Compound & Symmetry & Case & Functional & Result \\
\hline
HfN$_4$Sc$_4$ & I4/m & $\mathrm{Ta_{Hf}}$ center, 1 out of 4 & MS-PBEl & N(E) within ~0.4 eV of E$_F$ 0.338 states/eV per atom \\
Ga$_{12}$Mg & Im-3 & - & GGA-PBEsol & N(E) within ~0.4 eV of E$_F$ 0.391 states/eV per atom \\
AgLa$_4$Mg$_3$ & P4/mmm & $\mathrm{In_{Ag}}$ center, 1 out of 4 & GGA-PBEsol & N(E) within ~0.4 eV of E$_F$ 1.034 states/eV per atom \\
CeIn$_4$La$_3$Pt$_{16}$ & P-43m & - & GGA-PBEsol & N(E) within ~0.4 eV of E$_F$ 0.722 states/eV per atom; alloy formation enthalpy from the F-43m parent compounds CePt$_4$In and LaPt$_4$In 1.323 meV per atom \\